DFT results

Formula  Space group  Case  Functional  Remark  Result
Y4SiSeS2  #10  -  HSE06  -  near-Fermi-level density of states (DOS, window half-width ≈ 0.4 eV) 0.276 states/eV per atom
Rh8Al  #139  -  r2SCAN  -  near-Fermi-level density of states (DOS, window half-width ≈ 0.4 eV) 1.336 states/eV per atom
Y2MnPt3Si4  #115  -  HSE12s  -  near-Fermi-level density of states (DOS, window half-width ≈ 0.4 eV) 0.397 states/eV per atom
HfZrMo2Si2  #31  -  HSE06  -  near-Fermi-level density of states (DOS, window half-width ≈ 0.4 eV) 0.340 states/eV per atom
WMo8Pt3  #10  neutral Pt monovacancy (next to 10 Mo and 2 W), 24-site supercell  PBEsol  -  near-Fermi-level density of states (DOS, window half-width ≈ 0.4 eV) 0.901 states/eV per atom
Ti5NbAl2C4  #156  -  MS0  -  near-Fermi-level density of states (DOS, window half-width ≈ 0.4 eV) 0.310 states/eV per atom
VCr3  #63  -  r2SCAN  -  near-Fermi-level density of states (DOS, window half-width ≈ 0.4 eV) 0.583 states/eV per atom
Hf3CuGa3  #12  substitutional Ta impurity at the Hf site (9-fold site), 1/18 substitution  BEEF-vdW  -  near-Fermi-level density of states (DOS, window half-width ≈ 0.4 eV) 0.570 states/eV per atom
WRuCuNi  #47  -  HSEsol  -  near-Fermi-level density of states (DOS, window half-width ≈ 0.4 eV) 0.492 states/eV per atom; G_H 96.39 GPa; Hill-averaged Young's modulus 259.7 GPa; Poisson's ratio from the Hill-averaged bulk and shear moduli 0.347; longitudinal sound speed in the polycrystalline material 5.504 km s⁻¹; S-wave velocity of the polycrystalline material 2.665 km s⁻¹
In2NAs  #26  neutral In monovacancy (site 1 of 2), 32-site supercell  PBEsol  -  near-Fermi-level density of states (DOS, window half-width ≈ 0.4 eV) 0.295 states/eV per atom
Mg2Ni4C  #141  -  BEEF-vdW  -  near-Fermi-level density of states (DOS, window half-width ≈ 0.4 eV) 0.525 states/eV per atom
Ba2TiRuO6  P4/mmm  neutral O vacancy (next to 1 Ru and 1 Ti), 40-atom cell  PBEsol  -  near-Fermi-level density of states (DOS, window half-width ≈ 0.4 eV) 0.388 states/eV per atom
Hf2WTiC4  #160  -  PBEsol  -  near-Fermi-level density of states (DOS, window half-width ≈ 0.4 eV) 0.258 states/eV per atom
SrMg6Zn4  #187  neutral Mg self-interstitial, 33-site supercell  HSE06  -  near-Fermi-level density of states (DOS, window half-width ≈ 0.4 eV) 0.314 states/eV per atom
Au3Al2  Pnma  -  HSEsol  doubtful  near-Fermi-level density of states (DOS, window half-width ≈ 0.4 eV) 0.186 states/eV per atom
YPt6Ga  #123  substitutional Cu impurity at the Pt site (next to 2 Ga, 8 Pt and 2 Y), 1/24 substitution  r2SCAN  -  near-Fermi-level density of states (DOS, window half-width ≈ 0.4 eV) 0.518 states/eV per atom
MnAl  #123  substitutional Sc impurity at the Mn site, 1/16 substitution  HSE06  doubtful: it relaxed to a cell whose proportions differ from the given one's by over 8%  near-Fermi-level density of states (DOS, window half-width ≈ 0.4 eV) 0.384 states/eV per atom; spin polarization near E_F -25.73 %; net spin magnetization integrated over the cell 57.84 μB; maximum spin magnetic moment on a single atom 4.244 μB
Zr3Ag3S8  #166  substitutional Li impurity at the Ag site (6-fold site), 1/6 substitution  TM  -  near-Fermi-level density of states (DOS, window half-width ≈ 0.4 eV) 0.219 states/eV per atom
Sc5Se4  I4/m  P substituting for Se, 1 in 12  HSE06  -  near-Fermi-level density of states (DOS, window half-width ≈ 0.4 eV) 0.625 states/eV per atom
MnAsS4  -  atomically thin sheet  HISS  -  near-Fermi-level density of states (DOS, window half-width ≈ 0.4 eV) 0.182 states/eV per atom; spin polarization near E_F 6.07 %; maximum spin magnetic moment on a single atom 3.342 μB
Ca3Pt7Zn2  #12  substitutional Al impurity at the Zn site, 1/6 substitution  r2SCAN  -  near-Fermi-level density of states (DOS, window half-width ≈ 0.4 eV) 0.460 states/eV per atom
AuPb3  #121  -  HSE06  -  near-Fermi-level density of states (DOS, window half-width ≈ 0.4 eV) 0.430 states/eV per atom
AgCu6  #139  -  TASK  -  near-Fermi-level density of states (DOS, window half-width ≈ 0.4 eV) 0.262 states/eV per atom
Ti2Se3  R-3  -  PBEsol  -  near-Fermi-level density of states (DOS, window half-width ≈ 0.4 eV) 0.641 states/eV per atom
Hf2Ti3N4  #164  substitutional O impurity at the N site (site 2 of 2), 1/16 substitution  HSE12  -  near-Fermi-level density of states (DOS, window half-width ≈ 0.4 eV) 0.260 states/eV per atom
Co2B  #140  substitutional Ta impurity at the Co site, 1/16 substitution  HSE06  -  near-Fermi-level density of states (DOS, window half-width ≈ 0.4 eV) 0.216 states/eV per atom; spin polarization near E_F 6.32 %; net spin magnetization integrated over the cell 22.14 μB; maximum spin magnetic moment on a single atom 1.980 μB
Ra2ScWO6  #225  neutral W-on-Sc antisite, 40-site supercell  HSE06  -  near-Fermi-level density of states (DOS, window half-width ≈ 0.4 eV) 0.225 states/eV per atom
InSb-IV  #63  substitutional Ge impurity at the Sb site (6-fold site), 1/12 substitution  LDA  doubtful  near-Fermi-level density of states (DOS, window half-width ≈ 0.4 eV) 0.382 states/eV per atom
Y2Pd5Ag  #139  neutral Y-on-Pd antisite (next to 8 Pd and 4 Y), 32-site supercell  r2SCAN  -  near-Fermi-level density of states (DOS, window half-width ≈ 0.4 eV) 0.276 states/eV per atom
MgLaCuZn  #216  substitutional Ag impurity at the Mg site, 1/8 substitution  r2SCAN+SOC  -  near-Fermi-level density of states (DOS, window half-width ≈ 0.4 eV) 0.529 states/eV per atom
Ca2Sc3Se6  #12  -  r2SCAN  -  near-Fermi-level density of states (DOS, window half-width ≈ 0.4 eV) 0.359 states/eV per atom; G_H 37.95 GPa; Hill-averaged Young's modulus 92.77 GPa; Poisson's ratio from the Hill-averaged bulk and shear moduli 0.222; longitudinal sound speed in the polycrystalline material 4.993 km s⁻¹; S-wave velocity of the polycrystalline material 2.984 km s⁻¹
SrPd2Bi2  #2  neutral Pd self-interstitial, 30-site supercell  PBEsol  -  near-Fermi-level density of states (DOS, window half-width ≈ 0.4 eV) 0.460 states/eV per atom